Calculated properties

Task: estimate the r²SCAN+rVV10 result for one CH4 molecule in porous carbon-doped oxide (SiCOH) with a methyl-to-silicon ratio of 2:3 (Si$_{27}$C$_{18}$O$_{45}$H$_{54}$ supercell) (at one cell's lowest site, centred 2.91 Å from the nearest atom of the undisturbed glass, closest contact H to H 2.51 Å, at rest) (remark: the glass is a bond-switching model).
Answer: highest harmonic frequency from the guest-only partial Hessian 3130 1/cm, guest harm. vib. freq. (2nd highest, glass fixed) 3130 1/cm, 3rd highest harmonic eigenfrequency of the guest with the glass immobilised 3130 1/cm, 4th highest harmonic frequency of the guest (host atoms fixed) 3010 1/cm, 5th highest harmonic frequency of the guest (host atoms fixed) 1550 1/cm and 6th highest harmonic frequency of the guest (host atoms fixed) 1540 1/cm

Task: estimate the transition-state theory on optB88-vdW//r²SCAN+rVV10 result for the reaction TiCl4 → TiCl3* + Cl* at a full inhibitor layer of acetylacetone (enol) (bound by Hacac → C5H7O2* + ½ H2; 3.4 per nm²), less one molecule per cell, on bare TiN(100) (1.78 nm² cell, gas at 10 Pa) (remark: not checked against measurements; from a constrained structure, not a true saddle; the adsorbed precursor is ionized, so this holds only at about one per cell; the rate leaves out the wait in a deeper state, so may be far too fast; the top may be a constrained point on the way into the layer; with estimated vibrations).
Answer: log10 of the net rate per site in s⁻¹ at 150 °C, ignoring competing reactions 4.3, log10 of the net rate per site in s⁻¹ at 250 °C, ignoring competing reactions 4.2 and log10 of the net rate per site in s⁻¹ at 350 °C, ignoring competing reactions 4.2

Task: estimate the hybrid DFT (HSE06) result for a sulfur substitutional in diamond (carbon) (in its lowest form at each charge).
Answer: E(+1/0) - E$_{VBM}$ 3.73 eV, d(E$_{T}$ − E$_{V}$)/dp, +1/0 level 2 meV/GPa and pressure dependence of the (+1/0) level depth below E$_{C}$, d(E$_{C}$ − E$_{T}$)/dP 4 meV/GPa

Task: estimate the DFT (r2SCAN) result for an O atom (bonded to 2 In and 2 Zn; 2.81 Å from the defect) at an O vacancy (charge +2; the missing O was bonded to 1 In, 1 Ga and 1 Zn; nearest metals Ga at 2.1 Å, In at 2.4 Å, Zn at 2.4 Å, Zn at 2.8 Å and In at 3.2 Å) in a-InGaZnO$_{4}$ (low density, 5.24 g/cc) (remark: not checked against measurements; a learned potential made the glass; without the cell's charged background, about 0.2 eV higher per unit of positive charge; with the core hole its sign may differ).
Answer: initial-state O 1s core-level binding energy shift relative to the O average in the defect-free film 0.12 eV and defect-induced initial-state shift in the O 1s binding energy of the same atom -0.16 eV

Task: estimate the r²SCAN on r²SCAN+rVV10 geometries result for a surface Si atom (bonded to 4 O, and to O of the adsorbate; 1.5 Å below the adsorbate-free surface's top heavy atom) beside intact adsorbed tBuCOOH on dried a-SiO$_{2}$ slab with a free OH coverage of 1.4 nm⁻² and strained Si exposed at the surface (coverage 0.69 per nm²) (remark: one small patch, and a learned potential made the glass; the surface is metastable, as it has a lower form; at best metastable, as a reacted form is lower).
Answer: Bader atomic charge q(Si) in the electronic ground state 3.23 e and Bader charge of Si with the core hole (hole charge included) 3.34 e

Task: estimate the B2GP-PLYP-D3(BJ)//ωB97X-D3(BJ) result for the gas-phase ion-pair formation e⁻ + IrCp → Ir⁻ + Cp⁺ + e⁻ (remark: not checked against measurements).
Answer: thermochemical onset at 0 K 9.77 eV

Q: What does r²SCAN+rVV10//rev-vdW-DF2 give for the elementary step SiH$_{2}$I$_{2}$* → SiH$_{2}$I* + I* on the Ru/Si-terminated (110) surface of RuSi in the CsCl structure type (remark: the same calculation in rev-vdW-DF2 missed its lab check; it probably has a faster way to split; only an estimate, as no saddle converged)?
A: The forward activation barrier from the adsorbed reactant is 0.17 eV and the E$_{a}$,app (from the gas-phase reactant) is -1.92 eV.

Q: What does r²SCAN on r²SCAN+rVV10 geometries give for a Mo atom (in Cl2MoO; bonded to O and 2 Cl, and to 2 N of the surface) of reacted MoO2Cl2 (split into Cl2MoO (on N) and O (on Si)) on Si(100)-(2×1):H,NH$_{2}$ with one of each on every dimer and all NH$_{2}$ along the same edge of the row (coverage 0.85 per nm²) (remark: other products may be lower)?
A: The Bader atomic charge q(Mo) in the electronic ground state is 1.93 e.

Task: estimate the HSE06-D3(BJ)//r²SCAN+rVV10 result for the reaction ZrCl2* + 2 F* → ZrF2Cl2(g) at the added Zr atom (originally bonded to 6 F) on β-phase ZrF$_{4}$(100) with a single added ZrF$_{4}$ unit (1.54 nm² cell) (remark: not checked against measurements).
Answer: energy required for desorption of the etch product 1.53 eV

Task: estimate the RPBE on rescaled rev-vdW-DF2 geometries result for Ti in place of one Si atom 4.2 Å below the Si-terminated TaSi2(10-12) surface (remark: the same calculation in rev-vdW-DF2 missed its lab check on pure metals).
Answer: reaction energy ΔE for host + Ti(s) → Ti-substituted host + Si(s) 0.95 eV

Q: What does DFT (r2SCAN) give for wurtzite Al$_{0.75}$Sc$_{0.25}$N with 8.33% La on the cation sublattice ((0001) film at -1% biaxial strain, one quasi-random Al32Sc12La4N48 cell) (remark: not checked against measurements)?
A: The a-axis lattice constant is 3.263 Å and the cell parameter c is 5.156 Å.

Task: estimate the HSE06-D3//r²SCAN+rVV10 result for CH$_{4}$ adsorbed on β-Si$_{3}$N$_{4}$(0001) carrying 6.0 F atoms and 6.0 NH groups per square nanometre (coverage 0.67 per nm², intact) (remark: not checked against measurements).
Answer: binding energy to the surface (negative if bound) -0.18 eV

Q: What does DFT (PBEsol) give for the Zr adatom on Al-terminated D023 Al3Zr(103) (ideal cut, lowest-energy termination) (remark: the same calculation in r2SCAN missed its lab check on pure metals' adatoms; its lowest form is Zr on Al's site plus Al adatom; a lower form of the defect may exist; uses lower magnetic states in which it wasn't relaxed; this ideal face wouldn't be stable in equilibrium)?
A: The migration barrier along [010] is 1.27 eV, the E$_{a}$ of diffusion ∥ [010], formation energy included, stoichiometric crystal at 300 °C is 2.30 eV and the height of the saddle point above the unreconstructed defect for motion along [010] is 1.12 eV.

Task: estimate the hybrid DFT (HSE06) result for polar orthorhombic Hf$_{0.5}$Zr$_{0.5}$O$_{2}$ with C substituting for 3.12% of the cations (stress-free, one quasi-random Zr16Hf15CO64 cell) (remark: not checked against measurements).
Answer: Hill-averaged bulk modulus 203 GPa and shear modulus G (VRH) 105 GPa

Q: What does transition-state theory on r²SCAN+rVV10 give for the reaction Hf(NEtMe)4 → C12H31HfN4* + H* (by C-H scission; Hf(NEtMe)4 = tetrakis(ethylmethylamido)hafnium) at a full inhibitor layer of 3-hexyne (bound by hexyne → C6H9* + ½ H2; 2.7 per nm²), less one molecule per cell, on Cu (111), bare (1.48 nm² cell, gas at 10 Pa) (remark: not checked against measurements; a product has no bond to the surface, and might desorb; the inhibitors move aside, over an unknown barrier; with estimated vibrations)?
A: The log10 of the reverse rate constant in s⁻¹ at 250 °C is 12.0.

Task: estimate the r²SCAN+rVV10 result for the reaction Si-H + H2 → Si-H + H2 of one molecule with one Si-H bond in hydrogenated amorphous SiC with 42 atomic percent hydrogen (simulated as Si$_{40}$C$_{44}$H$_{60}$) (at one 1.48 Å bond picked as typical, with the attacked Si bonded to H at 1.48, C at 1.85, C at 1.87 and C at 1.89 Å, and the leaving H to 1 Si, in the product) (remark: the glass is a bond-switching model).
Answer: separation between the Si under attack and the incoming molecule's attacking H 1.48 Å

Q: What does DFT (r2SCAN) give for an H atom (of a hydroxyl; nearest O at 1.011 and 1.61 Å; its O has Zn at 2.04 Å (which has 5 O), Zn at 2.09 Å (4 O), In at 2.22 Å (6 O)) at an O vacancy holding two H (charge +2; as one H on metal and a hydroxyl; the missing O was bonded to 2 In and 1 Ga; nearest metals Ga at 1.7 Å, In at 2.1 Å, Zn at 3.2 Å, In at 3.3 Å and Zn at 3.4 Å) in a-InGaZnO (In:Ga:Zn = 5:1:6) (remark: such values missed their lab check, which had only other elements; a learned potential made the glass)?
A: The ²H NMR quadrupolar coupling parameter C_Q is 0.170 MHz and the EFG tensor asymmetry is 0.07.

Task: estimate the r²SCAN ΔSCF on r²SCAN+rVV10 geometries result for an N atom (bonded to 2 C and Hf) of intact adsorbed HfCp(NMe2)3 on pristine monoclinic HfO$_{2}$($\bar{1}$11) (coverage 0.76 per nm²) (remark: its lab check passed, but had no case like this).
Answer: N 1s XPS binding energy referred to the vacuum level of the surface before adsorption and calibrated to a single measured peak 402.44 eV

Task: estimate the r²SCAN-D4//ωB97X-D3(BJ) result for the gas-phase dissociative electron attachment e⁻ + SiMe3(dmae) → SiMe2(dmae)⁻ + CH3 (dmae: 2-dimethylaminoethoxo) (remark: not checked against measurements).
Answer: thermochemical onset at 0 K 2.82 eV

Task: estimate the B2GP-PLYP-D3(BJ)//ωB97X-D3(BJ) result for the removal of one chlorine atom from an isolated RhCl4 molecule to leave RhCl3 (remark: not checked against measurements; a ground state's spin is unsure).
Answer: 0 K bond dissociation energy 2.04 eV

Task: estimate the r²SCAN molecular dynamics result for the recoil ejection of N from the surface of (10$\bar{1}$0) face of AlN with no adsorbed species (kick along the outward normal to the N atom, which has 3 N-Al bonds to the surface and is outermost, 0.93 nm² cell at 0 K, one trajectory after a recoil of 11.28 eV).
Answer: kinetic energy of N along the surface normal at t = 4.4 fs 9.94 eV, kinetic energy of N along the surface normal at t = 9.35 fs 6.86 eV, kinetic energy of N along the surface normal at t = 14.42 fs 4.14 eV, kinetic energy of N along the surface normal at t = 21.83 fs 3.19 eV, kinetic energy of N along the surface normal at t = 30.13 fs 2.39 eV and kinetic energy of N along the surface normal at t = 39.3 fs 1.80 eV

Q: What does DFT (r2SCAN) give for a substitutional nitrogen impurity (N_O) in an amorphous oxide of In and Ga in the atomic ratio 1:2 (charge -1, as a nitride ion, with N bonded to Ga at 1.86 Å, Ga at 1.90 Å, Ga at 1.95 Å, Ga at 1.97 Å) (remark: a learned potential made the glass)?
A: The highest defect-mode frequency in the harmonic, fixed-host approximation is 778 1/cm and the Bader charge q$_{Bader}$ of that N is -1.67 e.

Q: What does ωB97M-V/SMD//B3LYP-D4 with 12 explicit outer waters give for aqueous [Fe(C6H4O2)(H2O)4] (octahedral, quintet, ligand bound by 2 phenolic O; ligand, in any protonation state: catecholate)?
A: The intrinsic atomic orbital charge summed over the explicit outer waters is 0.04 e.

Task: estimate the DFT (PBEsol) result for the polar Pca2₁ phase of HfO$_{2}$ with 3.12 cat.% Ba and compensating vacancies on 1.56% of O sites (clamped to the polar phase's (001) plane at +1% biaxial strain, in its own lowest orientation, one quasi-random Hf31BaO63 cell) (remark: not checked against measurements).
Answer: calculated energy gap (counting any defect levels) 3.9 eV

Q: What does hybrid DFT (HSE06) give for a Si dangling bond (backed by two C and one N) near the interface of nitrided SiO2 on 4H-SiC(11-20) (0.7 Å into the 4H-SiC from interface 2) (remark: one site in one model; this method failed its lab check)?
A: The E$_{t}$ − E$_{v}$ (+1/0), 4H-SiC is 1.41 eV, the +1/0 charge-transition level with respect to the 4H-SiC CBM, positive below it is 1.73 eV, the E$_{t}$ − E$_{v}$ (+1/0), a-SiO$_{2}$ is 4.00 eV, the depth of the (+1/0) defect level below the conduction band edge of amorphous SiO$_{2}$ is 3.47 eV, the E$_{t}$ − E$_{v}$ (0/-1), 4H-SiC is 2.77 eV and the 0/-1 charge-transition level with respect to the 4H-SiC CBM, positive below it is 0.37 eV.

Task: estimate the r²SCAN-D4//ωB97X-D3(BJ) result for the gas-phase dissociation AlMe2(dmae) → AlMe(dmae) + CH3 (dmae: 2-dimethylaminoethoxo) (remark: not checked against measurements).
Answer: 0 K bond dissociation energy 3.41 eV

Q: What does B2GP-PLYP-D3(BJ)//ωB97X-D3(BJ) give for the gas-phase dissociative electron attachment e⁻ + GaMe2(OH) → GaMe(OH) + CH3⁻ (remark: not checked against measurements)?
A: The thermochemical onset at 0 K is 3.18 eV.

Q: What does r²SCAN+rVV10 give for tetragonal (P42/nmc) Hf0.5Zr0.5O2 with Sm on 6.25% of the cation sites and compensating vacancies on 1.56% of the O sites (stress-free, one quasi-random Hf15Zr15Sm2O63 cell) (remark: this method missed its lab check; the tetragonal cell is distorted, and is tetragonal only on average)?
A: The total energy relative to the ferroelectric orthorhombic phase (Pca21) is 14.8 meV per formula unit.

Q: What does r²SCAN+rVV10 give for wurtzite-structure AlN containing 16.7 at.% magnesium and 16.7 at.% titanium relative to total cations ((0001) film at +3% biaxial strain, one quasi-random Al32Mg8Ti8N48 cell)?
A: The average Born dynamical charge of Al transverse to the c axis is 2.65 e, the Z*$_{33}$(Al), mean, with axis 3 along c is 2.86 e, the average Born dynamical charge of Mg transverse to the c axis is 1.86 e, the Z*$_{33}$(Mg), mean, with axis 3 along c is 2.12 e, the average Born dynamical charge of Ti transverse to the c axis is 3.44 e and the Z*$_{33}$(Ti), mean, with axis 3 along c is 3.91 e.

Task: estimate the rev-vdW-DF2 result for the reaction N2H4* + F* → NH2NH* + HF* on Ru(0001) (remark: not checked against measurements).
Answer: energy of reaction with all species adsorbed separately 0.05 eV

Task: estimate the DFT (r2SCAN) result for the Σ5 (210)[001] symmetric tilt grain boundary in bcc Mo.
Answer: distance from the center of the largest interstitial hole to the nearest nucleus 2.07 Å

Q: What does RPBE//rev-vdW-DF2 give for dissociation of adsorbed Al(CH$_{3}$)Cl$_{2}$ into Al(CH$_{3}$)Cl* and Cl* on Al-terminated θ-CuAl$_{2}$(001)?
A: The forward activation barrier from the adsorbed reactant is 0.27 eV and the E$_{a}$,app (from the gas-phase reactant) is -0.66 eV.